Calculated properties

## orthorhombic CdSSeZn (Pmm2, no. 25), Li-on-Zn substitution (site 2 of 3), substituted fraction x = 1/6
PET-OMat-S (machine-learned potential) results
substitution energy E_sub: -0.03 eV

## Sb4SeTe5 (Imm2)
PBEsol results
density of electronic states g(E) within roughly 0.4 eV on either side of the Fermi level: 0.611 states/eV per atom

## cubic intermetallic La2NiGa6 (111) (Fm-3m, no. 225), 5.1 Å thick layer
PBEsol results
E_surf: 1.19 J/m^2

## Co5Pt4Ni4 (I4/m), (100) surface, 9.2 Å film
EAM (force field) results
E_surf: 2.82 J/m^2

## rhombohedral RbTlI2 (rubidium thallium iodide) (R3m, no. 160)
MACE-MPA-0 (machine-learned potential) results
elastic stiffness coefficient c44: 6.86 GPa
ν (Hill average): 0.302
longitudinal sound speed in the polycrystalline material: 2.001 km/s
transverse sound velocity vt of the polycrystalline aggregate: 1.065 km/s
θD^el: 96.92 K

## Sr2CdPAs (Cmc21)
PET-MAD-S 1.6+D3(BJ) (machine-learned potential) results
bulk modulus K: 46 GPa

## monoclinic Pd8Zn2Sb (palladium zinc antimonide) (C2/m, no. 12), (110) facet, 7.7 Å thick layer
r2SCAN results
E_surf: 1.53 J/m^2

## Hf2S4Se3Ta2Te, 2D sheet
PBEsol results
remark: doubtful
vacuum work function: 5.02 eV

## tetragonal intermetallic HfNi6Sn (P4/mmm, no. 123)
r2SCAN results
a: 3.697 Å
c-axis lattice parameter: 7.353 Å

## TaCrGaC (P-6m2), neutral Ga-on-Cr antisite, 32-atom cell
PBEsol results
density of electronic states g(E) within roughly 0.4 eV on either side of the Fermi level: 0.567 states/eV per atom
degree of spin polarisation around EF: 3.42 %
highest spin moment of any atom: 0.248 μB

## tetragonal intermetallic Co2Ni (001) (I41/amd, no. 141), 15.5 Å thick layer
HSE06 results
remark: doubtful: the run may have ended in a false, metastable or unconverged electronic or spin state
density of electronic states g(E) within roughly 0.2 eV on either side of the Fermi level: 0.279 states/eV per atom
degree of spin polarisation around EF: -36.29 %
highest spin moment of any atom: 2.160 μB

## rhombohedral titanium dichloride (R3m, no. 160), 2D sheet, 2-layer
HSE06+D3(BJ) results
effective mass of electrons: 1.31 m_e

## LaZn2GaAl (Imm2), (100) surface, 10.5 Å film
mBEEF results
density of electronic states g(E) within roughly 0.2 eV on either side of the Fermi level: 0.530 states/eV per atom

## Ti3Nb2Ru5 (P4/mmm)
PET-OMat-S (machine-learned potential) results
minimum optical phonon frequency ω_min at the Γ point (imaginary modes negative): 61.84 1/cm

## trigonal Al4As3In2P3 (P3m1, no. 156), Sb-on-P substitution (site 3 of 3), substituted fraction x = 1/12
r²SCAN+D3(BJ)-ATM results
theoretical widest band gap in the vicinity of the Fermi level: 1.279 eV
theoretical energy separation between the highest filled and lowest empty states: 1.279 eV

## KLiMgO2 (C2/m)
MACE-MPA-0+D3(BJ) (machine-learned potential) results
shear modulus (VRH average): 31.40 GPa
Hill-averaged Young's modulus: 79.44 GPa
ν (Hill average): 0.265
longitudinal sound speed in the polycrystalline material: 6.126 km/s
transverse sound velocity vt of the polycrystalline aggregate: 3.464 km/s
θD^el: 488.0 K

## trigonal Nb3MoAl2C2 (niobium molybdenum aluminum carbide) (P3m1, no. 156), vanadium-on-Nb substitution (site 1 of 3), substituted fraction x = 1/12
N12 results
density of electronic states g(E) within roughly 0.4 eV on either side of the Fermi level: 0.420 states/eV per atom

## orthorhombic intermetallic Mg3Ag3Zn2 (100) (Immm, no. 71), 5.0 Å thick layer
HSE06 results
vacuum work function: 3.74 eV

## monoclinic Ba3V4O13 (barium vanadium oxide) (C2/c, no. 15), H-on-O substitution (site 1 of 7), substituted fraction x = 1/26
PBEsol+DMFT results
largest persistent d-electron local moment in the paramagnet: 0.461 μB
max. d-shell μ_inst: 1.552 μB

## orthorhombic CdCu2GeS2Se2 (Fmm2, no. 42)
LDA results
mean atomic volume: 20.5 Å³/atom

## cubic potassium hexachloromanganate(IV) (Fm-3m, no. 225)
r2SCAN results
theoretical widest band gap in the vicinity of the Fermi level: 1.170 eV
theoretical energy separation between the highest filled and lowest empty states: 1.170 eV

## trigonal B2C2HfSr (P-3m1, no. 164), neutral Hf-site vacancy, supercell size: 24 atoms
r2SCAN results
average outward displacement of the defect's nearest neighbors: -0.050 Å
max. displacement of host atoms: 0.071 Å

## ScZr2Au6 (C2/m), neutral Sc-on-Zr antisite, 27-atom cell
r2SCAN results
density of electronic states g(E) within roughly 0.4 eV on either side of the Fermi level: 0.409 states/eV per atom

## tetragonal Pt2AgS4 (platinum silver sulfide) (I41/amd, no. 141), Te-on-S substitution, substituted fraction x = 1/16
LDA results
density of electronic states g(E) within roughly 0.4 eV on either side of the Fermi level: 0.489 states/eV per atom

## tetragonal intermetallic BaIrPtGa2 (P4/nmm, no. 129), neutral Ga-site vacancy (5-fold site), supercell size: 30 atoms
MVS results
density of electronic states g(E) within roughly 0.4 eV on either side of the Fermi level: 0.466 states/eV per atom

## Cs5KBi2 (P-6m2), Na substituting for K, 1 in 4
r2SCAN results
a: 6.534 Å
c-axis lattice parameter: 12.07 Å
mean distance between the dopant and its 3 nearest neighbours: 3.670 Å
ΔV_atom/V_atom: -1.017 %

## monoclinic intermetallic Ca3PdZn8 (C2/m, no. 12)
rev-vdW-DF2 results
density of electronic states g(E) within roughly 0.4 eV on either side of the Fermi level: 0.425 states/eV per atom

## PdCuZn2 (P4/mmm), neutral Pd vacancy, 32-atom cell, from the pure elements
r2SCAN results
formation energy E_f: 1.64 eV

## wolframite-type scandium niobate, P-on-O substitution (next to 1 Nb and 2 Sc), substituted fraction x = 1/16
HSE06 results
remark: doubtful: it includes the strain energy of another functional's geometry
substitution energy E_sub: 7.97 eV

## hexagonal V2Fe3Si (vanadium iron silicide) (P63/mmc, no. 194), (10-10) facet, 8.0 Å thick layer
MACE-MPA-0 (machine-learned potential) results
E_surf: 2.73 J/m^2

## tetragonal intermetallic Ru3RhAl4 (P4/mmm, no. 123)
PBEsol results
enthalpy of formation: -0.77 eV per atom

## monoclinic intermetallic IrCu (100) (C2/m, no. 12), 4.3 Å thick layer
HSE06 results
vacuum work function: 4.88 eV